Calculated properties

HISS gives P substituting for C in a sheet of Nb2CSe2 (1 in 9) (remark: doubtful: the cells may differ in a second way, such as a distortion that only some of them made, so their differences needn't come from the stated change) an average DOS within approximately ±0.4 eV of the Fermi level of 0.129 states/eV per atom.
r2SCAN meta-GGA predicts that substitutional Ag on the Cu site in CaCu2O3 [Pmmn] (site fraction 1/16) (remark: doubtful: the cells may differ in a second way, such as a distortion that only some of them made, so their differences needn't come from the stated change) has an average DOS within approximately ±0.4 eV of the Fermi level of 0.236 states/eV per atom.
optB88-vdW gives TiMo2Ge6 [C222] an average DOS within approximately ±0.4 eV of the Fermi level of 0.416 states/eV per atom.
r2SCAN meta-GGA gives Zr2Sn [I4/mcm] an average DOS within approximately ±0.4 eV of the Fermi level of 0.523 states/eV per atom.
GGA-PBEsol gives Y substituting for Cr in Cr [Im-3m] (1 in 32) an average DOS within approximately ±0.4 eV of the Fermi level of 0.770 states/eV per atom.
HISS predicts that a neutral Pt vacancy (12-fold site) in Pt5InGe [P4/mmm] (28-atom host supercell) has an average DOS within approximately ±0.4 eV of the Fermi level of 0.279 states/eV per atom.
rVV10+U gives Cl substituting for F in Fr2CuF6 [Fm-3m] (1 in 24) (remark: doubtful: the cells may differ in a second way, such as a distortion that only some of them made, so their differences needn't come from the stated change) an average DOS within approximately ±0.4 eV of the Fermi level of 0.566 states/eV per atom.
r²SCAN+SOC gives La substituting for Sr in Sr3Pt [P312] (1 in 18) an average DOS within approximately ±0.4 eV of the Fermi level of 0.664 states/eV per atom.
rVV10 gives neutral antisite Se on the S sublattice (next to 3 Ta) in HfTaS2Se2 [P3m1] (24-atom host supercell) an average DOS within approximately ±0.4 eV of the Fermi level of 0.366 states/eV per atom.
GGA-PBEsol gives ZrTiGeSi3 [C2221] an average DOS within approximately ±0.4 eV of the Fermi level of 0.376 states/eV per atom.
BEEF-vdW gives Zr5ZnPb3 [P63/mcm] an average DOS within approximately ±0.4 eV of the Fermi level of 0.748 states/eV per atom.
SCAN+rVV10 gives a neutral La vacancy in La2Pd4ZnAl3 [C222] (30-atom host supercell) an average DOS within approximately ±0.4 eV of the Fermi level of 0.603 states/eV per atom.
r2SCAN meta-GGA predicts that CaIn2SnBi2 [Pmc21] has an average DOS within approximately ±0.4 eV of the Fermi level of 0.423 states/eV per atom.
r2SCAN meta-GGA gives neutral antisite Al on the La sublattice (7-fold site) in La2AlSi [Pmc21] (32-atom host supercell) an average DOS within approximately ±0.4 eV of the Fermi level of 0.755 states/eV per atom.
r²SCAN+D3(BJ) gives substitutional Bi on the Zr site (site 1 of 4) in HfZr4Se7Te3 [P3m1] (8.33% Bi doping) (remark: doubtful: the average over energy may be far from the value at the Fermi level itself, and can even change the other way) an average DOS within approximately ±0.4 eV of the Fermi level of 0.179 states/eV per atom.
r2SCAN meta-GGA gives Ni2CuIn [I-4m2] an average DOS within approximately ±0.4 eV of the Fermi level of 0.732 states/eV per atom.
HSE06 hybrid DFT gives substitutional In on the Sn site (4-fold site) in Sr2Ag4GaSn3 [C222] (site fraction 1/9) an average DOS within approximately ±0.4 eV of the Fermi level of 0.389 states/eV per atom.
r²SCAN+SOC predicts that B11 TiAu has an average DOS within approximately ±0.4 eV of the Fermi level of 0.537 states/eV per atom.
AM05 gives a neutral Th vacancy in ThFe2Ge2 [I4/mmm] (25-atom host supercell) an average DOS within approximately ±0.4 eV of the Fermi level of 0.962 states/eV per atom.
HSE12s predicts that substitutional Pt on the Pd site in SrPdAuGa2 [Cmme] (site fraction 1/6) has an average DOS within approximately ±0.4 eV of the Fermi level of 0.417 states/eV per atom.
rMS-RPBEl gives a neutral Hf vacancy (8-fold site) in Hf5Si4 [P-31m] (54-atom host supercell) an average DOS within approximately ±0.4 eV of the Fermi level of 0.456 states/eV per atom.
HSE06 hybrid DFT predicts that a neutral N vacancy in Sc4Ga2CN [P-3m1] (32-atom host supercell) has an average DOS within approximately ±0.4 eV of the Fermi level of 0.306 states/eV per atom.
mBEEF predicts that neutral N at an interstitial site in TiNbMo2Al12 [I4/mmm] (32-atom host supercell) has an average DOS within approximately ±0.4 eV of the Fermi level of 0.286 states/eV per atom.
r2SCAN meta-GGA predicts that a neutral O vacancy in Ti6Sn2O [Fm-3m] (36-atom host supercell) has an average DOS within approximately ±0.4 eV of the Fermi level of 1.060 states/eV per atom.
r²SCAN+D3(BJ)-ATM gives V substituting for Ti (site 1 of 2) in Ti2AlC [R3m] (1 in 14) an average DOS within approximately ±0.4 eV of the Fermi level of 0.407 states/eV per atom.
r²SCAN+SOC predicts that SrPt2ZnIn [I-4m2] has an average DOS within approximately ±0.4 eV of the Fermi level of 0.417 states/eV per atom.
GGA-PBEsol predicts that substitutional Sn on the Mo site in cubic perovskite BaMoO3 [Pm-3m] (site fraction 1/8) has an average DOS within approximately ±0.4 eV of the Fermi level of 0.352 states/eV per atom.
r2SCAN meta-GGA gives SrCaMg [P-1] an average DOS within approximately ±0.4 eV of the Fermi level of 1.029 states/eV per atom.
r2SCAN meta-GGA predicts that Sc3NiZn2 [P2/m] has an average DOS within approximately ±0.4 eV of the Fermi level of 0.666 states/eV per atom, a Hill shear modulus of 46.31 GPa, a Hill-averaged Young's modulus of 118.9 GPa, a ν_VRH of 0.283, a polycrystalline longitudinal elastic wave velocity vl of 5.457 km s⁻¹ and a polycrystalline transverse sound velocity of 3.000 km s⁻¹.
r2SCAN meta-GGA gives Co2FeNi6 [P-1] an average DOS within approximately ±0.4 eV of the Fermi level of 0.859 states/eV per atom, a spin polarization near the Fermi level of -68.16 % and a largest on-site spin moment of 3.034 Bohr magnetons.
GGA-PBEsol predicts that a neutral Pt vacancy (next to 2 Ag and 8 Pt) in Pt8Ag [I4/mmm] (27-atom host supercell) has an average DOS within approximately ±0.4 eV of the Fermi level of 1.035 states/eV per atom.
r²SCAN+D3(BJ) predicts that substitutional Sb on the Ge site in YPdZnGe2 [I-4m2] (site fraction 1/10) has an average DOS within approximately ±0.4 eV of the Fermi level of 0.206 states/eV per atom.